DFT results

Formula; Space group; System; Functional; Remark; A_iso(²⁹Si) [MHz]; ²⁹Si anisotropic hyperfine parameter b (with A∥ = a + 2b) [MHz]
c-Si; -; divacancy (Va_Si–Va_Si), charge +1, spin 1/2, about C2h symmetry, nucleus: Si with 4 Si at 2.35 to 2.37 Å, 3.8 Å from the atom with the most spin, mean of 2 alike; r2SCAN on HSE06 geometries; "the ground state is unsure; not the lowest state that a search found; the isotropic part lacks core polarization"; -21.6; -2.71
4H-SiC; #186; nitrogen–phosphorus complex (N_C–P_C), 4H polytype, charge +1, spin 1/2, on the hexagonal site of C and the hexagonal site of C, about C1 symmetry, nucleus: Si with 4 C at 1.87 to 1.89 Å, 2.76 Å from the atom with the most spin; PBEsol on HSE06 geometries; "sensitive to the k-mesh; the isotropic part lacks core polarization"; -28.0; -1.15
beta-Si₃N₄; -; zirconium atom occupying a silicon lattice site (Zr_Si), charge -1, spin 1/2, about Cs symmetry, nucleus: Si with 4 N at 1.73 to 1.74 Å, 4.59 Å from the atom with the most spin; PBEsol on HSE06 geometries; the isotropic part lacks core polarization; -61.3; -2.94
quartz (SiO₂); #154; nitrogen at an interstitial site (Nᵢ), charge 0, spin 1/2, about C1 symmetry, nucleus: Si with 3 O at 1.60 to 1.61 Å and 1 N at 1.74 Å, 2.41 Å from the atom with the most spin; PBEsol on HSE06 geometries; the isotropic part lacks core polarization; 15.5; 1.08